Calculated properties

amorphous HfO2 with 6.7×10¹⁴ OH/cm², reaction O-H* + HfCp(OMe)3 → O-Hf(OMe)3* + CpH (HfCp(OMe)3 = (cyclopentadienyl)trimethoxohafnium) at a full inhibitor layer of acetic acid (bound by AcOH + OH* → C2H3O2* + H2O; 6.7 per nm²), less one molecule per cell,, 1.19 nm² cell, gas at 10 Pa; transition-state theory on rev-vdW-DF2//r2SCAN+rVV10 (remark: not checked against measurements; a surface atom is drawn up, over an unknown barrier; an unconfirmed saddle; one patch of a glass that a learned potential made; with estimated vibrations); decadic logarithm of the rate coefficient in s⁻¹ for reaction out of the adsorbed state at 250 °C: -6.8
bare (110) face of tungsten, reaction [C6H5S]* + HfCl4 → Cl* + [C6H5S]HfCl3* at a full inhibitor layer of benzenethiol (bound by PhSH → C6H5S* + ½ H2; 2.0 per nm²), less one molecule per cell,, 1.48 nm² cell, gas at 10 Pa; transition-state theory on rev-vdW-DF2//r2SCAN+rVV10 (remark: not checked against measurements; a higher saddle may lie on the way; with estimated vibrations); decadic logarithm of the rate coefficient in s⁻¹ for reaction out of the adsorbed state at 250 °C: 4.9
bare (111) face of copper, reaction [C4H9S]* + RuCpEt(CO)2 → Et* + [C4H9S]Ru(C5H5)(CO)2 (RuCpEt(CO)2 = dicarbonyl(cyclopentadienyl)(ethyl)ruthenium) at a full inhibitor layer of butanethiol (bound by BuSH → C4H9S* + ½ H2; 6.1 per nm²), 1.48 nm² cell, gas at 10 Pa; transition-state theory on optB88-vdW//r2SCAN+rVV10 (remark: not checked against measurements; a surface atom is drawn up, over an unknown barrier; an inhibitor lifts off the surface, over an unknown barrier; from a constrained structure, not a true saddle; with estimated vibrations); decadic logarithm of the rate coefficient in s⁻¹ for reaction out of the adsorbed state at 250 °C: -31.2
clean TiN(100) surface, reaction Ru(acac)2(CO)2 → Ru(acac)(CO)2* + acac* (Ru(acac)2(CO)2 = bis(acetylacetonato)dicarbonylruthenium), 1.78 nm² cell, gas at 10 Pa; transition-state theory on optB88-vdW//r2SCAN+rVV10 (remark: r2SCAN+rVV10 missed its lab check on sticking probabilities; from a constrained structure, not a true saddle; the adsorbed molecule has a nearly broken bond; with estimated vibrations); decadic logarithm of the rate coefficient in s⁻¹ for reaction out of the adsorbed state at 250 °C: -21.8
amorphous SiO2 with 4.1×10¹⁴ OH/cm², reaction O-H* + MoO2Cl2 → O-MoO2Cl* + HCl at a full inhibitor layer of butanoic acid (bound by nPrCOOH + OH* → C4H7O2* + H2O; 3.4 per nm²), 1.45 nm² cell, gas at 10 Pa; transition-state theory on r2SCAN+rVV10 (remark: not checked against measurements; an unconfirmed saddle; one patch of a glass that a learned potential made; the slab has a lower form; with estimated vibrations); decadic logarithm of the rate coefficient in s⁻¹ for reaction out of the adsorbed state at 400 °C: 1.3
bare (0001) face of ruthenium, reaction CCTBA → C12H9Co2O6* + H* (by C-H scission; CCTBA = dicobalt hexacarbonyl tert-butylacetylene) at a full inhibitor layer of butanethiol (bound by BuSH → C4H9S* + ½ H2; 5.7 per nm²), 1.57 nm² cell, gas at 10 Pa; transition-state theory on r2SCAN+rVV10 (remark: not checked against measurements; a surface atom is drawn up, over an unknown barrier; from a constrained structure, not a true saddle; with estimated vibrations); decadic logarithm of the rate coefficient in s⁻¹ for reaction out of the adsorbed state at 250 °C: -49.3